VRuIr6 [P4/mmm, no. 123], neutral vanadium-on-Ru antisite defect, 32-atom cell by DFT-PBEsol -> DOS within ~0.4 eV of EF 0.881 states/eV per atom
Cs2YbBr3Cl [Immm] by DFT-PBEsol (remark: doubtful) -> hole effective mass mh* harmonically averaged over directions 2.171 m₀